Calculated properties

rutile SnO2 in P42/mnm, F on O's site next to Ga on Sn's site, charge +1, spin 1/2, about Cs symmetry, nucleus: Ga with 5 O at 1.89 to 2.18 Å, part of the defect, 2.18 Å from the atom with the most spin | DD-PBE0 on HSE06 geometries (remark: the isotropic part lacks core polarization) | isotropic hf interaction constant a of ⁶⁹Ga -33.4 MHz | axial hyperfine coupling constant b of ⁶⁹Ga (with A∥ = a + 2b) -0.93 MHz